First-principles data

When orthorhombic RuBiPb (Fdd2, No. 43) is calculated with WC, the density of states within about 0.4 eV of the Fermi level is 0.775 states/eV per atom.

When an orthorhombic Ba₂MgAsSb(100) slab (Cmc2₁, No. 36) (7.1-Å-thick slab) is calculated with HISS+SOC, the calculated smallest direct gap is 1.018 eV.

We ran DFT-r2SCAN on a rhombohedral Y₃Sc₂(112̄0) slab (R3̄m, No. 166) (3.4-Å-thick slab) and found that its density of states within about 0.2 eV of the Fermi level is 2.405 states/eV per atom.

We ran GAM on a neutral vanadium vacancy defect (Va_V) (site 1 of 2) in monoclinic V₄Mo₅ (C2/m, No. 12) (supercell of 36 atoms) and found that its density of states within about 0.4 eV of the Fermi level is 0.830 states/eV per atom.

We ran rev-vdW-DF2 on a tetragonal PbSnSe₂(100) slab (P4/nmm, No. 129) (8.7-Å-thick slab) (remark: doubtful: it includes the strain energy of another functional's geometry) and found that its surface energy is 0.38 J/m2.

When tetragonal Ag₂GaAlO₄ (I4̄, No. 82) is calculated with MACE-MPA-0 (machine-learned potential), the formation energy is -1.66 eV/atom.

We ran DFT-r2SCAN on the (11-20) surface of Ti3InS6 (R-3) (11.6 Å film) and found that its surface energy is 0.39 J/m2.

We ran r2SCAN+rVV10 on a neutral W-on-As antisite (W_As) (8-fold site) in monoclinic WAs₂ (C2/m, No. 12) (36-atom simulation cell, As-rich chemical potentials) and found that its formation energy is 2.67 eV.

When Pb substituting for Ge in orthorhombic Cu2GeSe3 (Imm2) (1 in 5) is calculated with r2SCAN+rVV10, the density of states within about 0.4 eV of the Fermi level is 0.243 states/eV per atom.

When a neutral Cr vacancy defect (Vac_Cr) in rhombohedral CuCrS₂ (R3m, No. 160) (supercell of 28 atoms) is calculated with DFT-PBEsol (remark: doubtful: the moment doesn't fit the electron count, so bands are partly filled on this k-mesh), the net spin moment of the cell is 15.15 μB and the largest spin moment on one atom is 2.631 μB.

When a tetragonal YAgS₂(001) slab (P4̄2₁m, No. 113) (16.3-Å-thick slab) is calculated with HISS, the calculated band gap is 2.93 eV.

We ran AM05 on cubic TiCr₂ (Fd3̄m, No. 227) and found that its density of states within about 0.4 eV of the Fermi level is 0.664 states/eV per atom.